Simulation summary

1. orthorhombic Co3MoW2 (Pmm2), neutral cobalt vacancy (V_Co) (next to 6 Co, 1 Mo and 5 W), supercell size: 36 atoms, reference: pure elements: r2SCAN meta-GGA defect formation energy 1.58 eV
2. CrSnO2 (P63/mmc), neutral Sn-on-Cr antisite, 32-atom cell, from the pure elements: HSE06 hybrid DFT (remark: doubtful: it includes the strain energy of another functional's geometry) defect formation energy 2.79 eV
3. In3Al2P5 (Cm), neutral Al vacancy (site 1 of 2), 30-atom cell, from the pure elements: HSE06 hybrid DFT (remark: doubtful: it includes the strain energy of another functional's geometry) defect formation energy 4.80 eV
4. tetragonal NiPt2Zn (P4/mmm), neutral zinc vacancy (V_Zn), supercell size: 32 atoms, reference: pure elements: MS1 (remark: doubtful: it includes the strain energy of another functional's geometry) defect formation energy 1.34 eV
5. Ta4NbMo3 (Pmmm), neutral O interstitial, 32-atom cell, from the pure elements: HSE06 hybrid DFT (remark: doubtful: it includes the strain energy of another functional's geometry) defect formation energy -2.91 eV
6. rhombohedral CY5 (R-3m), neutral carbon vacancy (V_C), yttrium-rich, 24 atoms/cell: r²SCAN+D3(BJ)+SOC (remark: doubtful: it includes the strain energy of another functional's geometry) defect formation energy 0.49 eV
7. Sc2NiAl8 (P4/mmm), neutral Ni-on-Al antisite (site 3 of 3), 44-atom cell, from the pure elements: DFT-LDA (remark: doubtful: it includes the strain energy of another functional's geometry) defect formation energy 0.04 eV
8. tetragonal AlTaW6 (P4/mmm), neutral tungsten vacancy (V_W) (site 1 of 3), supercell size: 32 atoms, reference: pure elements: r²SCAN+rVV10 defect formation energy 2.70 eV
9. Pd5Au2Cu (I4/mmm), neutral Cu-on-Au antisite, 32-atom cell, from the pure elements: r2SCAN meta-GGA defect formation energy 0.13 eV
10. rhombohedral C4MoNbTi6 (R3m), neutral carbon vacancy (V_C) (next to 1 Mo, 1 Nb and 4 Ti), supercell size: 24 atoms, reference: pure elements: HSE06 hybrid DFT (remark: doubtful: it includes the strain energy of another functional's geometry) defect formation energy 2.77 eV
11. tetragonal SSc2 (P4/nmm), neutral interstitial oxygen atom (O_i), sulfur-rich, 24 atoms/cell: DFT-LDA (remark: doubtful: it includes the strain energy of another functional's geometry) defect formation energy -6.25 eV
12. ScAl5N6 (P3m1), neutral N vacancy (site 2 of 6), 48-atom cell, from the pure elements: PET-OMat-S (machine-learned potential) defect formation energy 3.52 eV
13. hexagonal Bi2RuSc6 (P-62m), neutral interstitial hydrogen atom (H_i), supercell size: 27 atoms, reference: pure elements: HSE06 hybrid DFT (remark: doubtful: it includes the strain energy of another functional's geometry) defect formation energy -0.97 eV
14. Ca3La5 (P4/mmm), neutral Ca vacancy (next to 12 Ca), 32-atom cell, La-rich: MS-PBEl (remark: doubtful: it includes the strain energy of another functional's geometry) defect formation energy 1.17 eV
15. monoclinic BNi (C2/c), neutral boron antisite on the nickel site (B_Ni), boron-rich, 32 atoms/cell: r²SCAN+rVV10 defect formation energy 1.66 eV
16. SnSi3 (P1), neutral Sn vacancy (site 1 of 2), 32-atom cell, Sn-rich: DFT (PBEsol) defect formation energy 2.97 eV